{"compound": "monoclinic ordered Hf0.25Zr0.75Se1.5Te0.5", "space_group": "Cm", "system": "point defect Br_Se (site 4 of 6), 1 out of 24", "method": "rVV10", "electronic DOS in a window of about ±0.4 eV centered on the Fermi energy [states/eV per atom]": 0.272}
{"compound": "tetragonal LiCaAs(100)", "space_group": "P4/nmm", "system": "10.5 Å thick film", "method": "HISS", "calculated bandgap [eV]": 1.5}
{"compound": "tetragonal Sc3AgIn2(110)", "space_group": "P4/mmm", "system": "4.7 Å thick film", "method": "r²SCAN", "electronic DOS in a window of about ±0.2 eV centered on the Fermi energy [states/eV per atom]": 1.180}
{"compound": "tetragonal V5Ga3", "space_group": "I-4m2", "method": "r²SCAN", "formation energy from the elements [eV/atom]": -0.2}
{"compound": "monoclinic Sc3Te4(110)", "space_group": "C2/m", "system": "7.8 Å thick film", "method": "r²SCAN", "electronic DOS in a window of about ±0.2 eV centered on the Fermi energy [states/eV per atom]": 0.614}
{"compound": "LaAuSn", "space_group": "P63mc", "system": "(11-20) surface, 4.8 Å film", "method": "HSE", "remark": "doubtful: it includes the strain energy of another functional's geometry", "surface energy γ [J/m²]": 1.1}
{"compound": "rhombohedral Ti2CGe", "space_group": "R-3m", "system": "point defect W_Ti, 1 out of 14", "method": "HSE", "electronic DOS in a window of about ±0.4 eV centered on the Fermi energy [states/eV per atom]": 0.412}
{"compound": "triclinic Au2GeBi2(010)", "space_group": "P-1", "system": "6.0 Å thick film", "method": "GGA-PBEsol", "calculated bandgap [eV]": 0.0}
{"compound": "monoclinic MgCd2Se3(110)", "space_group": "C2/m", "system": "11.2 Å thick film", "method": "GGA-PBEsol", "electron affinity χ [eV]": 4.2}
{"compound": "monoclinic In6PAs5", "space_group": "Cm", "method": "PBEsol+D3(BJ)", "remark": "doubtful: it includes the strain energy of another functional's geometry", "formation energy from the elements [eV/atom]": -0.1}
{"compound": "orthorhombic Ca3SiO", "space_group": "Imma", "system": "point defect C_O, 1 out of 6", "method": "r²SCAN", "unit cell dimension a [Å]": 6.719, "lattice parameter b [Å]": 9.450, "c-axis length [Å]": 6.688, "mean distance between the dopant and its 6 nearest neighbours [Å]": 2.401, "change in cell volume per atom [%]": 2.350}
{"compound": "cubic SrCuGe", "space_group": "P2_13", "system": "point defect Pd_Cu, 1 out of 8", "method": "r²SCAN", "unit cell dimension a [Å]": 6.539, "mean distance between the dopant and its 3 nearest neighbours [Å]": 2.426, "change in cell volume per atom [%]": 0.660}